Calculations on substitutional Pb on the In site (site 6 of 6) in monoclinic In6GaAs7 (space group Cm) (on 1 of 18 sublattice sites) with r2SCAN meta-GGA yield a lattice parameter along the a axis of 7.442 Å, a length of lattice vector b of 4.298 Å, a length of lattice vector c of 24.64 Å, an average distance from the dopant site to its 4 nearest neighbors of 2.756 Å and a relative change in volume per atom of 1.183 %. Calculations on substitutional Mn on the Zn site in orthorhombic MgCdZn2O4 (space group Amm2) (on 1 of 8 sublattice sites) with r2SCAN meta-GGA yield a lattice parameter along the a axis of 3.333 Å, a length of lattice vector b of 7.872 Å, a length of lattice vector c of 8.269 Å, an average distance from the dopant site to its 4 nearest neighbors of 2.043 Å and a relative change in volume per atom of 0.500 %. Calculations on substitutional W on the Mo site in rhombohedral Mo2Cr3Fe (space group R-3m) (on 1 of 8 sublattice sites) with r2SCAN meta-GGA yield a lattice parameter along the a axis of 4.691 Å, a length of lattice vector c of 11.89 Å, an average distance from the dopant site to its 16 nearest neighbors of 2.813 Å and a relative change in volume per atom of -0.006 %. Calculations on substitutional As on the Te site in 1T-HfTe2 (space group P-3m1) (on 1 of 18 sublattice sites) with r2SCAN+D3(BJ) yield a lattice parameter along the a axis of 3.957 Å, a length of lattice vector c of 6.696 Å, an average distance from the dopant site to its 3 nearest neighbors of 2.612 Å and a relative change in volume per atom of -1.818 %.